According to DFT-r2SCAN, MnPd4Pt in P2/m has a net magnetic moment μ of 0.00 μ_B/atom.

At the DFT-r2SCAN level, LiMgPdSn-type VCoRuSi shows a σ_abs/V for a small spherical nanoparticle in water at λ = 400–700 nm of 4.6 μm²/μm³ and a σ_abs/V for a small spherical nanoparticle in water at λ = 700–1350 nm of 3.2 μm²/μm³.

According to DFT-r2SCAN, PrPtSb in P63mc has an interband ε2 at 3 eV of 11 and an interband ε2 at 5 eV of 9.2.

At the DFT-r2SCAN level, CaPd2F8 in C2/m shows a C44 of 16.9 GPa, a C55 of 12.5 GPa, a C66 of 13.2 GPa, a C15 of -19.0 GPa, a C25 of 6.7 GPa and a C35 of -8.0 GPa.

At the DFT-r2SCAN level, NdAgSn in P6_3mc, no. 186 shows a Drude plasma frequency of 1.61 eV, a r.m.s. Fermi speed of 4.42 ×10⁵ m/s, a product of resistivity and mean free path of 99.8 ×10⁻¹⁶ Ω m², a ħω_p,min of 1.10 eV, an ωp,max of 1.82 eV and a product of resistivity and electron mean free path along the most favourable axis of 83.5 ×10⁻¹⁶ Ω m².

According to DFT-r2SCAN, MoFeGe in F-43m, no. 216 has a bandgap (r2SCAN, SOC not included) of 0.05 eV.

According to DFT-r2SCAN, Rb2KAt3 in P-3m1, no. 164 has a bandgap (r2SCAN, SOC not included) of 3.63 eV.

According to DFT-HSE06, NbP2S8 in P-4n2, no. 118 has a calculated band gap of 2.47 eV.

At the DFT-r2SCAN level, forsterite (magnesium orthosilicate) shows a me* (DOS) of 0.43 mₑ, an effective density of states at the conduction band edge at 300 K of 7e+18 cm^-3, a CB1–CB2 separation of 1.52 eV, a hole effective mass of 2.5 mₑ, a density-of-states mass md* for holes of 2.6 mₑ and an effective valence band density of states (300 K) of 1.1e+20 cm^-3.

At the DFT-HSE06 level, MgIr2Si2 in P4/nmm, no. 129 shows a calculated band gap of 0.00 eV.

At the r²SCAN+rVV10 level, La3BiTe2 in Immm shows a ⟨V_Bader⟩(La) of 25.0 Å³, a ⟨V_Bader⟩(Bi) of 46.0 Å³ and a ⟨V_Bader⟩(Te) of 43.4 Å³.

At the DFT-r2SCAN level, HgCd2Cl6 in C2/m, no. 12 shows a bandgap (r2SCAN, SOC not included) of 2.98 eV.

At the DFT-r2SCAN level, La3PdAg2In3 in P-62m, no. 189 shows an absolute value of the nuclear quadrupole coupling constant of palladium of 46.2 MHz, a frequency of the uppermost Pd NQR line of 13.9 MHz, a zz component of the Ag electric-field-gradient tensor in its principal axis system of 11.4 ×10²¹ V/m², an asymmetry parameter of the electric field gradient at Ag of 0.00, a zz component of the In electric-field-gradient tensor in its principal axis system of 6.26 ×10²¹ V/m² and an asymmetry parameter of the electric field gradient at In of 0.46.

At the DFT-r2SCAN level, GeO2 (germania) in Ima2, no. 46 shows an average Bader charge of Ge of 2.55 e and an average Bader charge of O of -1.28 e.

According to DFT-r2SCAN, NaLi3(NH2)4 in I-4, no. 82 has a band gap pressure coefficient of 115 meV/GPa, a calculated slope of Eg versus the natural logarithm of volume of -2.60 eV, a calculated volume deformation potential of the minimum direct band gap of -2.79 eV and a hydrostatic bulk modulus of 22.6 GPa.

According to r²SCAN+rVV10 shifted to the HSE06 gap, Sb2Te2S in Pnma, no. 62 has a real part of the refractive index for E ∥ a at 589 nm of 5.48, a refractive index along the b axis at 589 nm of 2.12 and a refractive index nc at 589 nm of 4.82.